Relaxed structures from a DFT study of a Si vacancy near the interface of HfO2/SiO2 on Si(001)

They can include metastable forms and reference structures, such as a clean host or a free molecule. Learned potentials proposed many of the starting structures, and made any amorphous part.

A periodic cell (H4Hf33O130Si121, charge +1, net moment 1 μB), relaxed in r2SCAN:
288
Lattice="10.8885 0 0 0 10.8885 0 1.0762 -0.3654 37.9438" pbc="T T T"
O 2.781 2.74 0.158
O 8.239 8.127 0.207
Si 3.972 3.852 0.283
Si 9.4 9.265 0.255
Si 1.521 1.738 0.408
Si 1.935 7.044 0.364
Si 4.02 9.4 0.425
Si 7.132 6.971 0.483
Si 7.444 1.8 0.559
Si 9.101 3.588 0.609
Si 0.164 8.136 1.543
Si 2.739 0.058 1.625
Si 8.409 0.019 1.707
Si 5.597 2.77 1.654
Si 2.956 5.462 1.715
Si 5.552 8.192 1.733
Si 10.909 2.763 1.847
Si 8.219 5.388 1.811
Si 4.18 1.385 2.987
Si 9.695 6.801 3.009
Si 1.436 9.533 3.005
Si 6.947 9.578 3.039
Si 1.473 4.166 3.064
Si 4.253 6.811 3.128
Si 9.693 1.3 3.193
Si 6.828 4.103 3.168
Si 5.536 0.026 4.386
Si 2.825 2.747 4.383
Si 8.254 2.706 4.446
Si 11.012 5.489 4.446
Si 2.817 8.189 4.392
Si 8.305 8.175 4.377
Si 5.536 5.469 4.545
Si 0.153 10.837 4.501
Si 1.488 1.388 5.797
Si 6.879 1.365 5.791
Si 4.127 4.094 5.822
Si 9.629 4.099 5.782
Si 6.953 6.841 5.811
Si 1.466 6.851 5.796
Si 4.185 9.546 5.768
Si 9.628 9.506 5.816
Si 2.835 0.025 7.149
Si 8.247 0 7.144
Si 5.533 2.746 7.136
Si 10.972 2.734 7.159
Si 2.775 5.474 7.179
Si 8.291 5.459 7.173
Si 5.55 8.188 7.15
Si 10.981 8.155 7.182
Si 4.198 1.392 8.498
Si 9.574 1.384 8.522
Si 1.387 4.134 8.548
Si 6.889 4.101 8.506
Si 4.185 6.809 8.516
Si 1.454 9.544 8.498
Si 6.922 9.528 8.531
Si 9.63 6.807 8.575
Si 5.559 0.027 9.841
Si 10.926 -0.019 9.838
Si 2.837 2.792 9.81
Si 8.186 2.735 9.913
Si 5.569 5.468 9.888
Si 2.823 8.188 9.854
Si 8.257 8.157 9.933
Si 10.895 5.436 10.005
Si 1.436 1.404 11.041
Si 4.204 4.112 11.238
Si 1.449 6.861 11.238
Si 4.235 9.551 11.177
Si 6.813 1.384 11.304
Si 6.895 6.803 11.325
Si 9.584 9.553 11.305
Si 9.393 4.114 11.385
Si 2.827 0.076 12.356
Si 10.947 2.687 12.398
Si 2.916 5.566 12.544
Si 5.582 8.248 12.634
Si 10.98 8.187 12.647
Si 8.117 -0.024 12.671
Si 5.396 2.677 12.674
Si 7.982 5.442 12.941
Si 1.451 4.12 13.601
Si 9.729 1.204 13.786
Si 1.688 9.541 13.76
Si 4.013 1.248 13.991
Si 9.632 6.799 14.006
Si 4.258 6.871 14.018
Si 6.916 9.519 14.205
Si 2.352 2.58 15.039
Si 6.118 5.777 15.027
Si 0.476 0.087 15.109
Si 11.036 5.282 15.096
Si 3.291 8.69 15.252
Si 4.997 10.407 15.289
Si 8.259 7.929 15.535
O 0.887 1.747 15.632
Si 9.994 2.448 15.656
O 7.028 6.884 15.806
O 10.209 4.033 15.864
H 1.043 5.966 16.058
O 2.919 3.315 16.342
O 5.511 4.969 16.309
O 11.276 10.267 16.575
H 5.239 -0.019 16.686
O 2.48 8.574 16.696
O 9.081 1.878 16.853
O 8.958 8.12 17.012
O 7.029 3.447 17.549
Si 1.35 9.374 17.568
Si 5.758 4.433 17.832
Si 2.808 3.395 17.954
O 10.23 5.968 18.006
Si 8.332 2.655 18.099
Si 9.86 7.535 18.249
O 1.384 4.152 18.258
O 11.259 8.343 18.31
O 4.26 4.02 18.353
O 2.814 1.91 18.553
O 2.11 10.3 18.64
O 9.566 3.532 18.691
Si 10.785 4.636 18.786
O 7.636 1.608 19.085
O 6.281 5.372 19.054
Si 2.204 0.777 19.525
O 9.058 7.729 19.657
O 0.695 1.286 19.864
O 6.779 10.106 19.971
Si 7.678 0.544 20.3
O 10.934 4.964 20.338
O 9.275 0.237 20.427
Si 6.508 5.173 20.666
O 3.065 0.574 20.858
Si 10.524 1.04 21.042
O 7.933 4.532 21.067
O 5.344 4.21 21.303
O 6.461 6.67 21.32
Si 9.26 7.998 21.252
Hf 6.063 8.816 21.286
O 3.3 5.764 21.62
O 10.411 8.98 21.611
O 7.229 1.177 21.698
Hf 9.808 4.476 21.841
O 4.213 8.231 21.819
O 10.141 2.432 21.858
O 2.963 3.132 22.104
Si 3.973 4.378 22.129
O 9.397 6.591 22.093
O 1.616 7.721 22.114
O 7.905 8.563 22.057
O 11.186 0.301 22.319
Si 3.077 7.194 22.33
O 5.459 10.284 22.569
Hf 3.243 1.051 22.787
Hf 0.774 9.243 23.12
O 11.371 4.819 23.155
Hf 7.628 6.623 23.279
O 2.67 9.962 23.271
Hf 6.657 0.829 23.565
O 4.994 1.963 23.579
O 1.685 1.848 23.72
O 3.919 4.609 23.791
O 6.532 5.004 23.781
Hf 10.524 1.556 23.946
O 8.931 4.845 23.91
O 8.495 1.981 24.009
O 3.404 7.215 24.008
O 5.929 7.603 23.957
Hf 4.497 9.195 24.109
Hf 1.936 3.851 24.175
O 11.514 7.831 24.642
Hf 10.479 6.037 24.72
O 10.706 10.618 24.715
O 8.752 7.421 24.757
O 6.271 10.128 24.9
O 3.775 0.354 25.044
Hf 7.568 3.603 24.99
Hf 5.097 5.923 24.952
O 11.071 3.073 25.249
O 1.432 5.487 25.465
O 6.653 1.663 25.55
Hf 4.607 2.199 25.731
O 2.79 3.028 25.894
O 5.649 4.014 25.89
Hf 2.211 7.32 25.999
O 3.768 8.776 26.007
O 6.731 6.283 26.299
O 3.813 6.021 26.479
O 8.657 9.763 26.5
O 9.832 5.995 26.589
Hf 6.875 -0.252 26.767
O 1.509 0.782 26.833
Hf 8.34 7.58 26.764
Hf 10.57 10.429 26.776
O 8.042 3.761 26.887
O 1.327 9.123 26.851
Hf 3.067 10.474 26.891
O 9.97 1.458 27.026
Hf 0.982 2.718 27.152
O 4.744 0.877 27.347
O 6.547 8.813 27.56
Hf 6.546 4.914 27.862
O 10.017 7.937 28.006
O 1.998 6.909 28.055
O 7.311 1.128 28.196
O 10.43 3.919 28.193
O 2.28 3.786 28.312
Hf 8.916 2.499 28.371
O 4.947 3.652 28.402
Hf 3.418 5.466 28.475
O 8.058 6.174 28.52
Hf 9.989 5.857 28.742
O 5.26 6.381 28.832
O 2.81 9.725 28.854
O 10.657 10.334 28.854
Hf 0.871 8.512 28.966
Hf 5.632 1.878 29.198
O 0.948 1.867 29.333
O 7.326 3.47 29.389
Hf 5.787 8.323 29.381
O 5.441 10.488 29.658
O 3.756 1.514 29.885
O 11.104 6.938 30.102
Hf 2.375 2.969 30.196
O 9.307 1.888 30.266
O 2.94 5.113 30.364
O 7.395 8.189 30.366
Hf 3.636 10.37 30.511
Hf 10.919 0.491 30.573
O 9.55 4.677 30.727
O 4.426 8.475 30.884
O 0.938 9.366 30.874
O 5.863 2.517 31.233
Hf 7.944 3.253 31.384
O 1.959 0.87 31.59
O 1.065 3.704 31.637
Si 10.587 4.517 31.947
Si 7.722 8.399 31.934
O 3.507 3.384 32.065
O 7.079 4.929 32.07
Hf 11.174 7.878 32.131
O 2.403 7.223 32.248
O 9.183 7.836 32.193
O 9.894 0.091 32.264
O 7.476 9.949 32.3
Hf 2.526 5.195 32.443
Si 4.839 2.607 32.506
O 7.822 1.708 32.61
O 11.245 5.826 32.614
O 3.218 9.845 32.689
O 6.51 7.59 32.755
Si 8.419 0.247 32.907
O 4.268 1.123 32.88
O 4.723 5.949 32.928
Si 2.752 0.483 32.981
Hf 4.061 7.961 32.952
O 9.761 3.606 33.05
Si 6.373 5.937 33.082
O 5.428 3.326 33.849
O 11.18 8.724 33.929
O 1.915 0.783 34.296
O 2.433 5.202 34.408
O 8.258 0.072 34.533
O 7.166 5.827 34.504
Si 9.966 3.445 34.712
O 3.41 7.617 34.811
O 11.488 2.888 35.064
O 8.768 2.518 35.241
O 9.234 7.463 35.244
O 3.465 2.532 35.333
O 9.62 4.915 35.278
Si 1.931 1.955 35.427
Si 5.09 2.796 35.369
Si 2.427 6.456 35.425
Si 10.731 8.136 35.354
Si 7.793 1.248 35.538
O 6.179 1.571 35.508
Si 8.462 6.055 35.466
O 11.808 6.987 35.722
O 5.398 3.789 36.631
O 10.762 9.21 36.609
O 1.813 1.267 36.894
O 2.834 5.885 36.9
O 8.121 0.793 37.047
O 7.83 5.984 36.966
H 10.664 3.654 37.227
H 5.745 9.619 37.165
O 4.007 7.907 37.896

A periodic cell (H4Hf33O130Si121, charge +1, net moment 1 μB), relaxed in r2SCAN:
288
Lattice="10.8885 0 0 0 10.8885 0 1.0762 -0.3654 37.9438" pbc="T T T"
O 2.883 2.672 0.157
O 8.348 8.052 0.221
Si 4.057 3.803 0.287
Si 9.483 9.217 0.268
Si 1.609 1.686 0.41
Si 2.027 7.001 0.363
Si 4.132 9.339 0.437
Si 7.22 6.917 0.499
Si 7.532 1.748 0.559
Si 9.204 3.526 0.614
Si 0.267 8.091 1.547
Si 2.843 -0.001 1.625
Si 5.697 2.722 1.659
Si 3.045 5.409 1.717
Si 8.499 10.854 1.715
Si 8.323 5.324 1.812
Si 5.656 8.137 1.761
Si 0.122 2.705 1.863
Si 4.297 1.317 2.988
Si 9.811 6.733 3.007
Si 1.553 9.467 3.014
Si 1.587 4.098 3.078
Si 4.361 6.738 3.139
Si 7.062 9.513 3.061
Si 9.804 1.23 3.202
Si 6.949 4.03 3.179
Si 5.654 -0.04 4.402
Si 2.954 2.678 4.39
Si 2.933 8.12 4.407
Si 8.43 8.102 4.385
Si 8.371 2.628 4.467
Si 0.241 5.424 4.456
Si 5.662 5.398 4.549
Si 0.274 10.769 4.509
Si 1.63 1.306 5.799
Si 7.012 1.271 5.822
Si 4.276 4.01 5.829
Si 9.758 4.023 5.791
Si 1.595 6.771 5.816
Si 7.083 6.764 5.818
Si 9.761 9.424 5.823
Si 4.313 9.471 5.783
Si 0.234 2.655 7.148
Si 2.973 -0.052 7.172
Si 5.669 2.657 7.162
Si 2.938 5.395 7.18
Si 8.418 5.38 7.185
Si 0.225 8.082 7.198
Si 5.687 8.111 7.162
Si 8.386 10.778 7.174
Si 4.344 1.301 8.539
Si 9.747 1.286 8.504
Si 1.569 4.038 8.527
Si 7.036 4.005 8.526
Si 4.339 6.733 8.537
Si 1.597 9.459 8.521
Si 9.759 6.73 8.583
Si 7.057 9.409 8.579
Si 5.721 -0.061 9.885
Si 8.388 2.636 9.886
Si 2.971 2.695 9.85
Si 5.705 5.363 9.913
Si 11.1 5.364 9.933
Si 2.979 8.112 9.881
Si 11.082 10.79 9.86
Si 8.376 8.012 10.011
Si 1.612 1.283 11.109
Si 1.592 6.769 11.236
Si 4.391 9.457 11.225
Si 7.052 1.285 11.299
Si 4.349 4.021 11.273
Si 9.706 3.996 11.274
Si 9.718 9.471 11.302
Si 7.055 6.558 11.44
Si 3.016 0.009 12.456
Si 11.122 2.575 12.456
Si 5.668 2.618 12.629
Si 2.967 5.416 12.58
Si 11.109 8.113 12.611
Si 8.355 -0.079 12.735
Si 5.743 8.109 12.653
Si 8.379 5.094 12.925
Si 1.565 3.988 13.74
Si 1.618 9.599 13.773
Si 4.314 1.272 13.991
Si 9.763 1.353 13.961
Si 9.762 6.742 13.967
Si 4.136 6.973 13.959
Si 7.016 9.435 14.184
Si 8.773 3.25 14.991
Si 2.664 2.499 15.121
Si 11.077 5.23 15.122
Si 0.539 0.213 15.226
Si 3.232 8.818 15.283
Si 5.125 10.362 15.302
Si 5.569 6.17 15.549
Si 8.266 7.809 15.461
O 1.599 1.374 15.658
O 9.962 4.129 15.7
O 7.055 6.684 15.769
O 7.84 2.706 16.227
H 1.008 5.832 16.196
O 3.063 3.354 16.448
O 11.175 10.256 16.604
H 5.407 -0.122 16.709
O 2.465 8.657 16.741
O 4.964 5.557 16.869
O 8.863 8.11 16.956
Si 1.25 9.373 17.593
Si 7.709 2.84 17.867
O 9.99 5.935 17.924
Si 2.506 3.396 17.979
O 6.278 3.6 18.003
O 0.969 3.949 18.026
Si 9.746 7.513 18.203
O 11.186 8.249 18.243
Si 5.163 4.722 18.265
O 9.108 3.513 18.366
O 2.643 1.91 18.564
Si 10.406 4.5 18.587
O 7.44 1.49 18.711
O 3.666 4.293 18.711
O 1.935 10.276 18.734
O 5.841 5.681 19.358
Si 2.034 0.792 19.552
O 8.952 7.747 19.614
O 11.424 1.322 19.889
O 6.631 10.14 19.895
Si 7.473 0.645 20.115
O 10.624 4.747 20.152
O 9.067 0.375 20.357
O 2.911 0.629 20.883
Si 6.362 5.262 20.852
Si 10.328 1.102 21.035
O 7.807 4.595 21.047
Si 9.179 8.049 21.205
Hf 5.995 8.886 21.27
O 6.984 1.33 21.495
O 5.27 4.206 21.452
O 6.382 6.739 21.533
O 10.379 8.997 21.498
O 3.255 5.819 21.644
Hf 9.69 4.527 21.825
O 10.003 2.491 21.874
O 4.154 8.293 21.859
O 7.852 8.666 22.02
O 9.3 6.649 22.07
O 1.551 7.757 22.113
O 2.826 3.206 22.162
Si 3.867 4.425 22.197
O 10.937 0.321 22.32
Si 3.014 7.249 22.349
O 5.389 10.348 22.522
Hf 3.126 1.094 22.798
O 11.275 4.878 23.116
Hf 0.673 9.283 23.085
Hf 7.57 6.719 23.347
O 2.557 10.011 23.26
Hf 6.565 0.946 23.44
O 4.886 2.029 23.548
O 1.543 1.862 23.693
O 3.817 4.665 23.847
O 6.458 5.08 23.799
O 8.377 2.047 23.934
O 8.844 4.928 23.932
Hf 10.403 1.585 23.953
O 3.343 7.271 24.02
O 5.875 7.689 24.055
Hf 4.436 9.263 24.097
Hf 1.819 3.881 24.157
O 11.456 7.88 24.622
Hf 10.418 6.088 24.723
O 10.628 10.649 24.718
O 8.734 7.52 24.785
O 6.218 10.24 24.822
O 3.699 0.398 25.014
Hf 7.481 3.667 24.997
Hf 5.028 5.985 24.976
O 10.979 3.131 25.24
O 1.371 5.536 25.442
O 6.571 1.74 25.491
Hf 4.536 2.251 25.701
O 2.701 3.051 25.866
O 5.571 4.069 25.908
Hf 2.148 7.373 25.985
O 3.71 8.835 25.994
O 6.701 6.313 26.308
O 3.747 6.084 26.49
O 8.597 9.814 26.499
O 9.785 6.041 26.597
Hf 6.813 -0.194 26.702
O 1.447 0.821 26.828
Hf 8.291 7.636 26.783
O 1.273 9.161 26.846
Hf 10.515 10.462 26.772
O 7.983 3.798 26.887
Hf 3.012 10.522 26.886
O 9.913 1.496 27.001
Hf 0.928 2.759 27.14
O 4.687 0.928 27.315
O 6.482 8.874 27.526
Hf 6.503 4.957 27.884
O 1.934 6.947 28.047
O 9.961 7.987 28.014
O 7.252 1.175 28.146
O 10.376 3.95 28.186
O 2.235 3.832 28.294
Hf 8.865 2.529 28.358
O 4.901 3.701 28.434
Hf 3.368 5.517 28.475
O 8.017 6.21 28.541
Hf 9.948 5.89 28.741
O 5.215 6.433 28.823
O 2.771 9.761 28.841
O 10.621 10.374 28.854
Hf 0.828 8.548 28.962
Hf 5.593 1.909 29.188
O 0.919 1.909 29.33
O 7.294 3.502 29.39
Hf 5.759 8.378 29.366
O 5.402 10.529 29.645
O 3.719 1.541 29.871
O 11.066 6.969 30.098
O 9.267 1.902 30.249
Hf 2.356 3.009 30.178
O 2.9 5.149 30.36
O 7.369 8.237 30.351
Hf 3.596 10.397 30.506
Hf 10.897 0.524 30.567
O 9.538 4.684 30.741
O 4.404 8.508 30.873
O 0.923 9.391 30.868
O 5.855 2.517 31.226
Hf 7.928 3.266 31.382
O 1.941 0.885 31.59
O 1.063 3.717 31.643
Si 7.708 8.431 31.919
O 3.515 3.414 32.045
Si 10.581 4.526 31.957
O 7.074 4.943 32.077
Hf 11.163 7.896 32.127
O 2.397 7.239 32.246
O 9.172 7.874 32.178
O 9.884 0.113 32.256
O 7.46 9.979 32.293
Hf 2.521 5.211 32.444
Si 4.832 2.619 32.5
O 7.819 1.733 32.624
O 11.237 5.843 32.612
O 6.508 7.611 32.746
O 3.2 9.859 32.686
Si 8.412 0.267 32.905
O 4.25 1.139 32.867
O 4.727 5.969 32.932
Hf 4.055 7.978 32.946
Si 2.737 0.496 32.979
O 9.779 3.606 33.068
Si 6.377 5.96 33.087
O 5.436 3.318 33.847
O 11.188 8.719 33.934
O 1.92 0.789 34.306
O 2.444 5.203 34.406
O 8.276 0.07 34.529
O 7.181 5.851 34.507
Si 9.991 3.441 34.727
O 3.418 7.625 34.808
O 11.515 2.888 35.087
O 3.493 2.529 35.343
O 8.801 2.508 35.261
O 9.637 4.911 35.288
O 9.255 7.461 35.256
Si 1.959 1.953 35.445
Si 5.12 2.784 35.371
Si 2.45 6.453 35.428
Si 10.756 8.126 35.362
Si 7.824 1.237 35.548
O 6.211 1.561 35.512
Si 8.481 6.054 35.473
O 11.831 6.974 35.729
O 5.449 3.772 36.634
O 10.808 9.194 36.623
O 1.872 1.247 36.908
O 2.881 5.871 36.891
O 8.167 0.761 37.05
O 7.865 5.967 36.98
H 10.77 3.598 37.235
H 5.87 9.552 37.181
O 4.13 7.839 37.901

A periodic cell (H4Hf33O130Si121, charge +2), relaxed in r2SCAN:
288
Lattice="10.8885 0 0 0 10.8885 0 1.0762 -0.3654 37.9438" pbc="T T T"
O 2.781 2.75 0.189
O 8.247 8.129 0.241
Si 9.403 9.269 0.237
Si 3.973 3.859 0.266
Si 1.941 7.04 0.34
Si 1.522 1.74 0.396
Si 4.028 9.405 0.411
Si 7.449 1.801 0.537
Si 7.14 6.967 0.471
Si 9.109 3.593 0.592
Si 2.748 0.061 1.63
Si 0.172 8.136 1.553
Si 8.411 0.023 1.711
Si 5.607 2.772 1.662
Si 2.957 5.465 1.725
Si 5.557 8.196 1.736
Si 10.908 2.767 1.849
Si 8.228 5.383 1.817
Si 4.184 1.391 2.983
Si 9.7 6.801 3.003
Si 1.442 9.537 3.003
Si 6.952 9.58 3.034
Si 1.475 4.165 3.058
Si 4.254 6.819 3.125
Si 9.694 1.306 3.191
Si 6.83 4.107 3.171
Si 5.544 0.032 4.395
Si 2.829 2.747 4.393
Si 2.821 8.198 4.406
Si 8.307 8.173 4.389
Si 8.261 2.709 4.461
Si 0.127 5.49 4.455
Si 0.154 10.839 4.507
Si 5.535 5.471 4.553
Si 1.486 1.391 5.799
Si 6.883 1.369 5.797
Si 4.124 4.1 5.827
Si 9.632 4.105 5.788
Si 6.95 6.845 5.816
Si 1.468 6.855 5.801
Si 9.631 9.509 5.818
Si 4.191 9.555 5.773
Si 5.534 2.75 7.145
Si 2.836 0.03 7.161
Si 8.249 -0.002 7.16
Si 10.975 2.736 7.171
Si 2.775 5.479 7.19
Si 8.29 5.46 7.185
Si 5.553 8.196 7.167
Si 10.982 8.16 7.194
Si 4.2 1.398 8.505
Si 9.576 1.387 8.528
Si 6.886 4.105 8.513
Si 4.183 6.818 8.524
Si 6.923 9.532 8.548
Si 1.453 9.551 8.508
Si 1.386 4.139 8.558
Si 9.625 6.815 8.58
Si 2.834 2.794 9.82
Si 5.563 0.045 9.859
Si 10.923 -0.018 9.854
Si 8.186 2.736 9.921
Si 5.557 5.468 9.897
Si 2.823 8.197 9.868
Si 10.894 5.444 10.011
Si 8.252 8.151 9.955
Si 1.437 1.407 11.05
Si 1.449 6.864 11.245
Si 4.24 9.563 11.186
Si 6.821 1.4 11.325
Si 4.218 4.094 11.254
Si 6.881 6.795 11.335
Si 9.582 9.55 11.32
Si 9.392 4.119 11.384
Si 2.836 0.092 12.37
Si 10.946 2.693 12.408
Si 2.917 5.562 12.549
Si 5.585 8.255 12.643
Si 8.119 -0.022 12.682
Si 5.468 2.739 12.718
Si 10.977 8.179 12.66
Si 7.942 5.408 12.95
Si 1.449 4.124 13.608
Si 9.732 1.204 13.793
Si 1.688 9.547 13.762
Si 4.041 1.282 13.989
Si 9.614 6.779 14.005
Si 4.248 6.885 14.018
Si 6.916 9.524 14.216
Si 2.355 2.585 15.048
Si 0.479 0.088 15.119
Si 11.031 5.284 15.107
Si 6.088 5.791 15.054
Si 3.29 8.707 15.258
Si 4.999 10.427 15.293
Si 8.257 7.925 15.541
O 0.891 1.746 15.632
Si 9.988 2.445 15.668
O 7.023 6.884 15.812
O 10.207 4.029 15.862
H 1.044 5.972 16.059
O 2.918 3.33 16.343
O 5.486 4.976 16.321
O 11.276 10.264 16.577
H 5.246 -0.009 16.691
O 2.481 8.578 16.694
O 9.063 1.875 16.849
O 8.966 8.117 17.005
O 7.015 3.448 17.54
Si 1.349 9.37 17.577
Si 5.746 4.429 17.845
Si 2.799 3.392 17.959
O 10.224 5.96 17.994
Si 8.315 2.654 18.102
O 1.371 4.143 18.252
Si 9.859 7.526 18.251
O 11.261 8.329 18.304
O 4.249 4.015 18.363
O 2.806 1.897 18.531
O 2.107 10.293 18.646
O 9.556 3.527 18.682
Si 10.774 4.63 18.787
O 7.615 1.605 19.079
O 6.276 5.372 19.055
Si 2.202 0.777 19.525
O 9.054 7.723 19.652
O 0.695 1.29 19.859
O 6.776 10.1 19.964
Si 7.674 0.539 20.295
O 10.924 4.964 20.333
O 9.275 0.241 20.403
Si 6.506 5.172 20.67
O 3.07 0.578 20.852
Si 10.519 1.041 21.034
O 7.931 4.527 21.059
Si 9.257 7.997 21.249
O 5.343 4.207 21.301
O 6.46 6.669 21.32
Hf 6.06 8.816 21.285
O 3.3 5.762 21.614
O 10.412 8.978 21.595
O 7.234 1.169 21.695
O 10.136 2.432 21.849
Hf 9.803 4.474 21.843
O 4.211 8.23 21.818
O 2.96 3.131 22.1
Si 3.971 4.377 22.126
O 9.393 6.59 22.09
O 1.614 7.719 22.107
O 7.904 8.565 22.053
O 11.177 0.299 22.311
Si 3.074 7.192 22.325
O 5.454 10.286 22.564
Hf 3.243 1.05 22.785
O 11.37 4.819 23.15
Hf 0.771 9.241 23.111
Hf 7.626 6.625 23.279
O 2.665 9.962 23.264
Hf 6.656 0.828 23.562
O 4.994 1.963 23.576
O 1.681 1.845 23.713
O 3.918 4.607 23.788
O 6.53 5.004 23.778
Hf 10.521 1.554 23.938
O 8.929 4.845 23.906
O 8.493 1.982 24.004
O 3.4 7.213 24.003
O 5.927 7.604 23.954
Hf 4.493 9.194 24.103
Hf 1.933 3.849 24.167
O 11.513 7.829 24.634
Hf 10.479 6.036 24.715
O 10.704 10.617 24.708
O 8.752 7.421 24.754
Hf 5.094 5.922 24.947
O 6.268 10.126 24.895
O 3.772 0.353 25.037
Hf 7.567 3.602 24.986
O 11.068 3.073 25.241
O 6.652 1.66 25.547
O 1.43 5.485 25.46
Hf 4.605 2.2 25.724
O 2.787 3.026 25.888
O 5.647 4.014 25.888
Hf 2.208 7.319 25.99
O 3.765 8.775 26.001
O 6.73 6.281 26.296
O 3.811 6.02 26.476
O 8.656 9.761 26.494
O 9.829 5.992 26.584
Hf 6.875 -0.255 26.759
O 1.506 0.782 26.831
Hf 8.338 7.579 26.758
O 1.324 9.122 26.845
Hf 10.569 10.429 26.766
O 8.04 3.758 26.885
Hf 3.066 10.474 26.882
O 9.968 1.458 27.02
Hf 0.979 2.718 27.14
O 4.739 0.879 27.343
O 6.549 8.808 27.555
Hf 6.543 4.913 27.856
O 1.99 6.905 28.05
O 10.015 7.933 28.002
O 7.308 1.123 28.192
O 10.427 3.915 28.192
O 2.277 3.783 28.308
Hf 8.913 2.497 28.362
O 4.943 3.649 28.401
Hf 3.414 5.466 28.466
O 8.056 6.169 28.518
Hf 9.987 5.855 28.731
O 5.256 6.378 28.829
O 2.808 9.718 28.844
O 10.655 10.331 28.849
Hf 0.87 8.511 28.954
Hf 5.629 1.874 29.186
O 0.947 1.863 29.335
O 7.322 3.465 29.386
Hf 5.79 8.319 29.373
O 5.435 10.477 29.648
O 3.757 1.508 29.889
O 11.098 6.939 30.103
Hf 2.376 2.965 30.187
O 9.301 1.883 30.264
O 2.937 5.114 30.36
O 7.397 8.187 30.363
Hf 3.63 10.362 30.499
Hf 10.917 0.488 30.564
O 9.547 4.668 30.73
O 4.426 8.468 30.883
O 0.945 9.364 30.867
O 5.867 2.506 31.231
Hf 7.943 3.245 31.371
O 1.96 0.865 31.591
O 1.069 3.701 31.635
Si 10.59 4.512 31.944
Si 7.722 8.4 31.93
O 3.511 3.383 32.061
O 7.084 4.922 32.073
Hf 11.172 7.872 32.109
O 2.402 7.221 32.247
O 9.182 7.841 32.202
O 9.896 0.085 32.262
O 7.472 9.95 32.3
Hf 2.526 5.192 32.426
Si 4.841 2.603 32.497
O 7.828 1.712 32.623
O 11.245 5.822 32.612
O 3.226 9.843 32.691
O 6.511 7.588 32.754
Si 8.422 0.245 32.899
O 4.268 1.129 32.9
O 4.725 5.945 32.929
Hf 4.066 7.959 32.935
Si 2.756 0.48 32.977
O 9.773 3.599 33.056
Si 6.374 5.936 33.074
O 5.43 3.326 33.844
O 11.193 8.713 33.923
O 1.921 0.78 34.297
O 2.429 5.195 34.404
O 8.265 0.066 34.532
O 7.168 5.827 34.505
Si 9.972 3.442 34.707
O 3.418 7.616 34.812
O 11.491 2.887 35.081
O 8.78 2.516 35.259
O 9.625 4.91 35.286
O 9.243 7.46 35.258
Si 10.743 8.127 35.34
Si 1.935 1.954 35.418
O 3.471 2.53 35.353
Si 5.094 2.792 35.354
Si 2.434 6.454 35.406
Si 7.799 1.245 35.524
O 6.185 1.575 35.517
Si 8.468 6.051 35.452
O 11.821 6.989 35.743
O 5.402 3.788 36.628
O 10.763 9.209 36.603
O 1.818 1.265 36.895
O 2.848 5.877 36.891
O 8.118 0.782 37.043
O 7.839 5.981 36.964
H 5.747 9.621 37.148
H 10.687 3.681 37.224
O 4.011 7.909 37.908
